When monoclinic Sc<sub>6</sub>Ge<sub>2</sub>PTe<sub>3</sub> in C2/m is calculated with DFT (r2SCAN), the shortest Sc–P bond length is 2.69 Å, the shortest Sc–Ge bond length is 2.71 Å and the shortest Sc–Te bond length is 2.98 Å.
We ran DFT (r2SCAN) on rhombohedral La<sub>2</sub>Mg<sub>2</sub>Zn<sub>15</sub> in R-3m and found that its bare intraband plasma frequency ħω_p is 3.91 eV, its minimum Drude plasma frequency over polarization directions is 3.80 eV, its energy of the lowest-lying plasmon is 12.24 eV, its −ε<sub>1</sub>/ε<sub>2</sub> at 633 nm is 0.31, its opaque-surface solar absorptance α<sub>sol</sub> is 31 % and its VLT (10 nm film) is 13 %.
We ran DFT (r2SCAN) on tetragonal CaMg<sub>2</sub>Sn<sub>2</sub> in I4/mmm and found that its DOS at the Fermi level is 0.29 per eV per atom.
When tetragonal Ti<sub>3</sub>TaIn<sub>2</sub> in P4/mmm is calculated with DFT (r2SCAN), the DOS at the Fermi level is 0.41 per eV per atom.
When Gd3Co2Ge3 in Cmcm is calculated with DFT (r2SCAN), the DOS at the Fermi level is 0.32 per eV per atom.
When CoRhZnSn in F-43m is calculated with DFT (r2SCAN), the Sn 5s electron count per atom (filled states) is 1.4, the tin 5s band centre (filled states only, Fermi level at zero) is -8.75 eV, the Sn 5p electron count per atom (filled states) is 3.1 and the tin 5p band centre (filled states only, Fermi level at zero) is -4.25 eV.
We ran r2SCAN+rVV10 on C10H10FNO3S in P-1 and found that its energy spacing of the two uppermost valence bands is 0.00 eV.
When LaAu2Si2 in I4/mmm is calculated with DFT (r2SCAN), the ε″ (interband, 0.5 eV) is 13, the ε″ (interband, 0.75 eV) is 23, the ε″ (interband, 1 eV) is 27, the ε″ (interband, 1.25 eV) is 22, the ε″ (interband, 1.5 eV) is 17 and the ε″ (interband, 2 eV) is 19.